monoclinic CaCrF5 (C2/c, monoclinic) | r2SCAN+U | minimum chromium–fluorine bond distance d_min: 1.88 Å | minimum calcium–fluorine bond distance d_min: 2.20 Å
K3SmTb2S6 (C2/m) | r2SCAN+rVV10 | minimum terbium–sulfur bond distance d_min: 2.77 Å | minimum samarium–sulfur bond distance d_min: 2.81 Å | minimum potassium–sulfur bond distance d_min: 3.15 Å
Ir2PdSn4 (R-3m) | r2SCAN | minimum iridium–tin bond distance d_min: 2.64 Å | minimum iridium–palladium bond distance d_min: 2.77 Å
rhombohedral NaLiCd2F6 (R3, rhombohedral) | r2SCAN | minimum lithium–fluorine bond distance d_min: 2.03 Å | minimum cadmium–fluorine bond distance d_min: 2.18 Å | minimum sodium–fluorine bond distance d_min: 2.19 Å